Simulation summary

HISS predicts that substitutional W on an In site with added H near the amorphous HfO2/amorphous In3GaZn2O8 interface (1.3 angstroms inside the In3GaZn2O8 (amorphous) from interface 1) (remark: one site in one model; a metastable level in HSE06; the glass itself may hold the carrier; includes a wider rearrangement of the stack; the same calculation in HSE06 missed its lab check) has a (+2/+1) charge transition level above the a-In3GaZn2O8 VBM of 2.62 eV.
HISS gives O vacancy near the amorphous Al2O3/amorphous In3GaZn2O8 interface (within a-Al2O3, 4.2 Å beyond interface 1, first shell of 3 Al) (remark: one site in one model; one charge is only metastable; the same calculation in HSE06 missed its lab check) a (+1/0) charge transition level above the a-In3GaZn2O8 VBM of 4.35 eV.